Formula	Space group	Method	Remark	Result
Ga2AlAs3	P3m1	DFT (PBEsol)	-	wavenumber of the lowest-lying optical phonon at the Brillouin zone centre (negative if imaginary) 57.76 cm^-1; κ_l,avg (300 K) 32.17 W/(m·K); κ_L (⊥ c, 300 K) 34.89 W/(m·K); mean κ_lat of the monoisotopic crystal at T = 300 K 32.60 W/(m·K)
HgZn3STe3	R3m	DFT (r2SCAN)	-	wavenumber of the lowest-lying optical phonon at the Brillouin zone centre (negative if imaginary) 21.34 cm^-1
ScFeO3	Amm2	DFT (PBEsol)	not the ground state; without LO-TO splitting	highest phonon wavenumber at q = 0 (without LO–TO splitting) 649 cm^-1
Ti5Cd	P2/m	hybrid DFT (HSE06)	-	N(E) within ~0.4 eV of E_F 0.854 states/eV per atom; max. Γ phonon freq. (computed cell) 283.7 cm^-1